First-principles data

With r2SCAN, we obtain for ZrTaB4 (space group Immm) a heat of formation of -0.88 eV atom⁻¹.

With r2SCAN, we obtain for cubic niobium nitride a ρ of 8.27 g/cm³, an energy above the convex hull of competing phases of 230 meV atom⁻¹, a cohesive energy E_c of 6.70 eV atom⁻¹ and a DOS(E_F) of 0.43 per eV per atom. As measured, it has a density of 8.4 g/cm³ (fcc, 298 K) and a cohesive energy of 7.405 eV per atom (NaCl type).

With r2SCAN, we obtain for Ni2H (space group Pnnm) a V/N of 7.7 A^3/atom.

With r2SCAN, we obtain for Mn4CoPd3 (space group Im-3m) a V/N of 14.3 A^3/atom.